Computed values

With r²SCAN+rVV10, we obtain for Rb6OBr2 (Fm-3m) a net moment of 0.00 μB/atom.
With r2SCAN meta-GGA, we obtain for tetragonal NbCo<sub>4</sub>Be<sub>2</sub>Si<sub>2</sub> (No. 139) a net moment of 0.00 μB/atom.